First-principles data

crystal & space group & case & method & result \\
\hline
S4Se2Zr3 & P-1 & -0.5% biaxial strain parallel to (001) & r2SCAN+D3(BJ) & maximum distance from Se to its first-shell neighbors 2.687 Å; ε⊥ (normal to the (001) plane) 0.215 % \\
Ge4SSe3 & Pm & uniaxial strain ∥ [001]: +0.5% & rev-vdW-DF2 & maximum distance from Se to its first-shell neighbors 2.603 Å; mean ε_trans -0.077 % \\
GeSc2Se2Te2 & Imm2 & - & DFT-PBE & maximum distance from Se to its first-shell neighbors 2.898 Å \\
MoSe4Ta & P2/m & at 1 GPa & rev-vdW-DF2 & maximum distance from Se to its first-shell neighbors 2.589 Å; relative volume change -2.284 % \\